Computed values

At the PBEsol level, a neutral native Br interstitial in Cs₂Ge₂Br₃I₃ (Cm, #8) (30-atom supercell, elemental reference states) shows a formation enthalpy of 0.29 eV.
At the MACE-MPA-0 (machine-learned potential) level, a (100)-oriented Cu2Sb-type manganese aluminum germanide surface (P4/nmm, #129) (thickness t = 5.8 Å) shows a surface energy σ of 1.40 J m-2.